amorphous Hf59Al18Zr18Ti5 oxide by r2SCAN+rVV10 (remark: a learned potential made the glass; this method failed its lab check; its conductivities tend to be low) -> κ$_{AF}$(300 K) 0.880 W/(m K), thermal diffusivity κ/(ρc) at 300 K 0.344 mm²/s
amorphous Fe55B25Al20 by DFT-r2SCAN (remark: a learned potential made the glass; this method failed its lab check) -> κ$_{ph}$ at 300 K 0.83 W/(m K)